DFT results

* F-terminated TiN(111) (a full F monolayer on the sites of the next N layer), reaction Mo(CO)6 → Mo(CO)5* + CO, in-plane cell area 0.93 nm²: r2SCAN+rVV10 (remark: this method missed its lab check on barriers; the saddle may be that of another motion) transition-state energy relative to the adsorbed state 1.59 eV, ΔE‡ relative to the separated reactants 1.16 eV
* isolated slab with 2 metal-atom layers built from bulk Fm-3m HfO$_2$ in the (111) orientation, before adsorption: r2SCAN on r2SCAN+rVV10 geometries (remark: not checked against measurements) specific surface energy (mean of both faces) 1.06 J/m^2, energy with respect to the bulk monoclinic (P21/c) phase 958.9 meV per cation, energy of the parent bulk crystal relative to the bulk monoclinic (P21/c) phase 233.2 meV per cation, absolute vacuum-level difference between the two surfaces 0.00 eV
* outward diffusive transport of N at the mixed Ni–Si termination of NiSi(111), axes b < a < c, the most weakly bound atom of an adsorbed layer of 5.2 N atoms/nm² (4 per cell), with the others left on the surface, from its most stable site 2.15 to 4.3 Å deep to that up to 2.15 Å deep: r2SCAN+rVV10 on rescaled rev-vdW-DF2 geometries (remark: not checked against measurements; the layer reconstructs the surface, and other reconstructions may be lower) overall barrier height excluding zero-point energy 0.97 eV
* gaseous CF2=CFCH=CH2, name: 1,1,2-trifluoro-1,3-butadiene: ωB97X-D3(BJ) zero-point energy E$_{ZP}$ 1.720 eV
* amorphous GaZnO_x (Ga/Zn = 1/2), Zn atom (bonded to 4 O; 3.26 Å from the defect) at interstitial H (charge +1; as a hydroxyl; nearest metals Zn at 2.5 Å, Zn at 2.5 Å, Zn at 2.5 Å, Zn at 2.9 Å and Ga at 2.9 Å): HSE06 on r2SCAN geometries (remark: such values missed their lab check; a learned potential made the glass) C_Q (e²qQ/h) of ⁶⁷Zn -14.5 MHz
* BH$_2$Cl(ads) → BH$_2$(ads) + Cl(ads) on the Ir(111) surface: harmonic transition-state theory on rev-vdW-DF2 (remark: this method missed its lab check on barriers; the barrier may be far too high, as the path may not begin at the reactant's lowest pose; further bonds break past the saddle) log10(k$_f$/s⁻¹) at 200 °C 1.0, log10(k$_f$/s⁻¹) at 300 °C 3.3, log10(k$_f$/s⁻¹) at 400 °C 4.9, log10 k$_b$ (s⁻¹ per site, unit coverages) at 300 °C 1.3, log10 of the fraction of gas-phase collisions with the surface that lead to reaction at 300 °C 0.0
* hydrogen interstitial (H_i) in amorphous Ga-Zn oxide with Ga:Zn = 1:1, O of the OH group coordinated to 1 Ga + 2 Zn, avg. of 9 sites, ε$_F$ at CBM, vs. 1/2 H$_2$: HSE06 (remark: a learned potential made the glass; not checked against measurements) ΔE$_f$ (charge +1) 0.03 eV
* pseudomorphically strained Pd thin film on an adsorbate-free TiC(100) substrate: rev-vdW-DF2 (remark: the same calculation in r2SCAN+rVV10 missed its lab check on wetting) ΔE$_f$ (ML 1) per atom vs. unstrained bulk metal, negative for wetting 0.10 eV, energy change per atom on transferring metal from its unstrained bulk to monolayer 2 0.01 eV, energy change per atom on transferring metal from its unstrained bulk to monolayer 3 0.04 eV, areal energy cost of depositing the first monolayer from the bulk metal (negative if favorable) 0.17 J/m^2, binding energy per atom of the first monolayer relative to free atoms (positive = bound) 3.92 eV
* tetragonal TiAl$_3$ (I4/mmm), Ge solute, chemical potentials bounded by the elemental phases or spontaneous vacancy formation, competing compounds not considered: PBEsol on r2SCAN geometries (remark: the same calculation in r2SCAN missed its lab check; this route is in doubt) activation energy for Al-vacancy-mediated diffusion at equilibrium under Ti-rich conditions, referenced to the most stable site 2.79 eV, activation energy for Al-vacancy-mediated diffusion at equilibrium under Al-rich conditions, referenced to the most stable site 3.33 eV
* elementary step HI* + Cl* ⟶ HCl* + I* on Cl-precovered Mo(110) at 8.9 Cl per nm², slab cell with a surface area of 1.12 nm²: harmonic transition-state theory on rev-vdW-DF2 (remark: this method missed its lab check on clean surfaces' barriers) base-10 logarithm of the per-site forward rate constant in s⁻¹ at 200 °C and unit coverages 3.7, base-10 logarithm of the per-site forward rate constant in s⁻¹ at 300 °C and unit coverages 5.1, base-10 logarithm of the per-site forward rate constant in s⁻¹ at 400 °C and unit coverages 6.1
* Si-doped orthorhombic Pbcn HfO$_2$ with 6.25% of cation sites doped, lattice-matched to the polar phase's (111) plane under +1% biaxial strain, own minimum-energy orientation, cation disorder from a single Hf$_{30}$Si$_2$O$_{64}$ SQS: r2SCAN+rVV10 (remark: not checked against measurements) energy difference from the polar Pca2_1 film, E − E$_{film}$(Pca2_1) 22.8 meV per formula unit
* α-cristobalite SiO$_2$(101) surface with 4.9 single silanol groups per nm², band of the O-H stretch of OH bonded to Si (one mode per cell) at the reacting site before the step O-SiH3* + H2O → O-SiH2(OH)* + H2 (earlier: SiH3(NiPr2) binds at O-H and loses NiPr2 as HNiPr2), 1.6 nm² per periodic cell: PBEsol average bond length for the stretching mode 0.979 Å
* single gas-phase pair of neutral Cl atoms, energy: CM frame, scattering: classical, potential: repulsive part, state: lowest found: scalar-relativistic CCSD(T) (remark: not checked against measurements) MTCS at 100 eV 3.30 Å², MTCS at 300 eV 1.92 Å², MTCS at 1000 eV 0.829 Å²
* surface reaction SiF$_4$_ads → SiF$_3$_ads + F_ads on Ti$_5$Si$_3$(0001), Si/Ti termination: harmonic transition-state theory on RPBE//rev-vdW-DF2 (remark: its magnetic state may differ from rev-vdW-DF2's; the program warned about an electronic state; the barrier may be too low, as DFT didn't follow the whole path) log10 k$_b$ (s⁻¹ per site, unit coverages) at 300 °C 0.1
* RuCl(CO)$_3$* → Ru(CO)$_3$* + Cl* step on ruthenium/silicon-terminated CsCl-type RuSi(110): harmonic transition-state theory on optB88-vdW//rev-vdW-DF2 (remark: the same calculation in rev-vdW-DF2 missed its lab check on barriers) log10(k$_f$/s⁻¹) at 200 °C 7.3, log10(k$_f$/s⁻¹) at 300 °C 8.4, log10(k$_f$/s⁻¹) at 400 °C 9.2, log10 k$_b$ (s⁻¹ per site, unit coverages) at 300 °C 8.3
* hexagonal LaMgGa (P$\bar{6}$2m), relaxed using the r2SCAN functional: r2SCAN + SOC + Boltzmann transport with a constant mean free path (remark: the same calculation in r2SCAN missed its lab check; so anisotropic that a polycrystal's value can lie far from the mean) low-field ordinary Hall constant at 295 K for a field applied along the a direction (positive if hole-like) -108 ×10⁻¹⁰ m³/C, normal Hall coefficient at 295 K in a weak magnetic field parallel to c (negative for n-type conduction) 105 ×10⁻¹⁰ m³/C, direction-averaged ordinary low-field Hall coefficient R$_H$ at 295 K (negative for electrons) -37.0 ×10⁻¹⁰ m³/C